Simulation summary

Task: estimate the r²SCAN result for one He atom captured by the Ir monovacancy in AlIr in Pm-3m (He coordination: 8 Al + 6 Ir) (remark: the real crystal is probably full of vacancies, unlike this ideal one).
Answer: closest He-Al contact 2.49 Å, closest He-Ir contact 3.02 Å and d(He–V_Ir) with the vacancy at the nearest ideal Ir site 0.00 Å